Computed values

* ScSbSe, slab cut parallel to the (110) plane, ca. 11 Å thick, in the ordered crystal's own setting, outermost Sc sites occupied by In: MS-B86bl work function 3.60 eV
* ordered Sr3As0.5P1.5 [Cm]: PET-OMAD-S (machine-learned potential) cell volume per atom 30.1 Å³ per atom